First-principles data

Sr3CaAu4As4 in C2/m; PBEsol; bulk modulus K: 65 GPa